ferroelectric orthorhombic HfO2, Ta-on-Hf substitution paired with the H interstitial, charge -3, spin 1/2, about C1 symmetry, nucleus: Hf with 8 O at 2.03 to 2.61 Å, 3.65 Å from the atom with the most spin
functional: r2SCAN on HSE06 geometries
remark: hardly checked against measurements for such a metal; the electron may be partly the host's own; the isotropic part lacks core polarization
isotropic hyperfine coupling constant of ¹⁷⁷Hf: 17.6 MHz
¹⁷⁷Hf dipolar HFC A_dip (A∥ = A_iso + 2A_dip): 0.42 MHz